{"formula": "In2Te", "sg": "P-3m1, no. 164", "xc": "r2SCAN+rVV10", "K0 [GPa]": 25}
{"formula": "Ru3IrHgSb9Te3", "sg": "R3, no. 146", "xc": "DFT (r2SCAN)", "K0 [GPa]": 101}
{"formula": "AlVO4", "sg": "C2/m", "xc": "r2SCAN+U", "K0 [GPa]": 177}
{"formula": "Sr3V2MoO9", "sg": "P4/mmm, no. 123", "xc": "DFT (r2SCAN)", "K0 [GPa]": 189}